DFT results

We ran r2SCAN with HSE06 band edges on a fluorine monovacancy in gallium fluoride (GaF$_3$) (space group R$\bar{3}$c) and found that its zero-phonon line (ZPL) for hole capture at q = -1 is 5.73 eV, its relaxation energy for hole capture in charge state -1 is 2.57 eV, its ⟨ħω⟩ (h⁺ capture, initial q = -1) is 42 meV, its lower bound on the HR factor for hole capture at charge -1 is 60.5, its classical barrier ΔE$_b$ for non-radiative hole capture in the -1 charge state is 0.98 eV and its emission peak energy for radiative hole capture in charge state -1 is 3.17 eV.

We ran r2SCAN meta-GGA on the (110) surface of perovskite-type SmRh$_3$B (terminated by 2 Rh, with SmRhB beneath) and found that its electron work function is 4.09 eV.

When the (010) surface of Ni$_3$Se$_4$O$_{10}$Cl$_2$ (space group C2/m) (NiCl$_2$-terminated, with 3 O beneath, from the bulk band edges) is calculated with r2SCAN+U, the EA is 3.83 eV.

When a magnesium-for-scandium substitution in scandium tantalate (ScTaO$_4$) (space group Pnc2) is calculated with r2SCAN with HSE06 band edges (remark: further charges may be stable), the emission FWHM at room temperature for electron capture in charge state 0 is 0.72 eV.

We ran r2SCAN meta-GGA on the (001) surface of bismuth octaborate (Bi$_2$B$_8$O$_{15}$) (space group P$\bar{1}$) (O-terminated, with BiB$_2$O$_2$ beneath) and found that its outward relaxation of surface O atoms relative to the slab center is -0.53 Å.

We ran r2SCAN+rVV10 on a neutral arsenic monovacancy in MgCdGe$_2$As$_4$ (space group I$\bar{4}$) (As-rich conditions) and found that its formation energy E$_f$ is 2.21 eV.

We ran r2SCAN with HSE06 band edges on hydrogen in an interstitial position in SrSc$_2$(SeO$_3$)$_4$ (space group P$\bar{1}$) (growth conditions most conducive to defect formation) and found that its defect formation energy E^f for a mid-gap Fermi level is 1.18 eV.

When interstitial Na in NaErS2 (space group R-3m) is calculated with DD-RSH-CAM (remark: 4f levels left out), the (+/0) level relative to the valence band maximum is 3.88 eV and the (+/0) level's depth below the conduction band minimum is 0.05 eV.

When La on Sr's site in SrCuSeF (space group P4/nmm) is calculated with r2SCAN with HSE06 band edges (remark: further charges may be stable), the unpaired-spin count for q = +1 is 0.00 and the unpaired-spin count for q = 0 is 1.

We ran HSE06 hybrid DFT on a nitrogen-for-selenium substitution in ordered ZnTe$_{0.125}$Se$_{0.875}$ (space group F$\bar{4}$3m) (24g site at (0.5, 0.25, 0.25)) and found that its (0/-) level relative to the valence band maximum is 0.10 eV and its (0/-) level's depth below the conduction band minimum is 2.02 eV.

When bismuth dissolved at low concentration in Ga$_2$Ti$_7$O$_6$ (space group C2/m) is calculated with r2SCAN meta-GGA (remark: it replaces Ga), the ΔH$_{soln}$ (at solute saturation) is 1.81 eV and the volume change is 9.1 Å³ per solute atom.

We ran r2SCAN meta-GGA on an oxygen monovacancy complexed with a nitrogen-for-oxygen substitution in cassiterite (tin dioxide) and found that its metastable (5+/4+) level relative to the valence band maximum is -0.91 eV and its metastable (4+/3+) level relative to the valence band maximum is -0.47 eV.

We ran r2SCAN meta-GGA on the (0001) surface of ecandrewsite (zinc metatitanate) (Zn-terminated, with 3 O beneath, from the bulk band edges) and found that its valence band maximum below the vacuum level is 6.55 eV.

We ran HSE06 hybrid DFT on the (100) surface of MgNb2S4 (space group Pnnm) (ending in half a plane of MgNb2 over 2 S, 2 S, MgNb2 and 2 S, from the bulk band edges) and found that its valence band maximum below the vacuum level is 4.08 eV.

We ran HSE06 hybrid DFT on a nitrogen-for-oxygen substitution complexed with a magnesium-for-aluminum substitution in theta-aluminum oxide and found that its (2+/+) level relative to the valence band maximum is 0.69 eV, its (2+/+) level's depth below the conduction band minimum is 5.88 eV, its (+/0) level relative to the valence band maximum is 1.53 eV, its (+/0) level's depth below the conduction band minimum is 5.04 eV, its (0/-) level relative to the valence band maximum is 1.92 eV and its (0/-) level's depth below the conduction band minimum is 4.65 eV.

When the (01$\bar{1}$) surface of Na$_2$Cu$_2$Si$_4$O$_{11}$ (space group P$\bar{1}$) (Cu-terminated, with NaO beneath) is calculated with r2SCAN meta-GGA, the surface energy γ is 0.62 J/m^2.